Simulation summary

[ωB97X-D3(BJ)] gaseous In(O2CH)2⁻, singlet, anion of: bis(formato)indium: zero-point energy = 1.223 eV
[LAK on r2SCAN geometries] amorphous 1:1:4 indium-gallium-zinc oxide, O atom (bonded to 1 In, 1 Ga and 1 Zn; 3.02 Å from the defect) at interstitial H (charge -1; as H on metal; nearest metals Zn at 1.6 Å, Zn at 2.0 Å, Zn at 2.5 Å, Zn at 2.7 Å and Zn at 3.1 Å) (remark: such values missed their lab check; a learned potential made the glass; usually not the lowest form at this charge): C_Q (e²qQ/h) of ¹⁷O = 4.63 MHz